Simulation summary

Zn4SSe3 (space group P3m1, trigonal) by DFT (PBEsol) -> atomic volume 21.6 Å³/atom